Simulation summary

Crystal	Symmetry	System	Functional	Q_Bader(Er), q = 0 [e]
rhombohedral Sb2Te3	R-3m	Er on Sb's site	r2SCAN+rVV10	1.73